DFT results

formula, space group, method, result
Ni3 Pt1, "Imm2, no. 44", r2SCAN meta-GGA, unscreened plasma energy of free electrons 5.50 eV; least unscreened plasma energy over polarisations 4.94 eV; lowest plasmon 23.12 eV; plasmonic quality −ε1/ε2 at 633 nm 0.61; sunlight absorbed by an opaque piece 29 %; daylight through a 10 nm film 19 %
Ca1 Cl6 In1 V1, "P312, no. 149", r2SCAN+U+rVV10, mean electron mass 18.00 electron masses